A sheet of GeBiSbTe4 was studied in HSE (remark: doubtful), where its IP equals 5.4 eV.
Within GGA-PBE, MnFeNi6 [P4/mmm, tetragonal] ((001) plane strained biaxially by +1.5%, remaining dimensions unchanged) is found to have an electronic density of states near the Fermi level (within about 0.2 eV) of 0.722 states/eV per atom, a spin polarization near E_F of -45.27 %, a largest atomic spin magnetic moment of 3.421 μ_B, an elastic strain energy of 6.004 meV per atom and a ⟨σ_∥⟩ (tension positive) of 5.559 GPa.